Simulation summary

| compound | case | method | nearest Al neighbour distance from the Mo solute [angstrom] | nearest Cu neighbour distance from the Mo solute [angstrom] | magnetic moment of the Mo solute (Hirshfeld) [Bohr magnetons] | Voronoi volume of the Mo solute [Å³] |
|---|---|---|---|---|---|---|
| Mo substitution for Al at the (112)[1-10] symmetric tilt GB in CuAl2 (θ phase) | preferred segregation site, areal solute density 1/0.83 nm⁻² | DFT (r2SCAN) | 2.66 | 2.77 | 0.00 | 15.5 |